Computed values

| compound | space group | case | method | remark | result |
|---|---|---|---|---|---|
| LiYI4 | P2/m | (10-1) surface | r²SCAN+D4 | - | surface energy 0.18 J/m^2 |
| Hf2Ga3Al | Cmmm | - | r²SCAN | - | atomic volume 17.2 A^3/atom |
| ScTi2VC3N | Amm2 | - | r²SCAN | - | ΔE_f -1.05 eV atom⁻¹ |
| Ni47Cu16In | I4/mmm | - | r²SCAN | the magnetic order is undecided | max. atomic moment 0.63 μ_B; saturation magnetic polarisation J_s 0.43 T; spin polarization ratio at the Fermi energy (absolute value) 58 % |